Simulation summary

## clean AlAs(001)-c(4×4)β, reaction InCl(g) → InCl* (adsorption of a growth species), 1.28 nm² surface cell
r2SCAN+rVV10 results
remark: a bond of the slab itself opens
shortest bond from the adsorbed In to the surface's As: 2.75 Å
Hirshfeld charge of the adsorbed In atom: 0.28 e
Hirshfeld charge of the adsorbed Cl atom: -0.28 e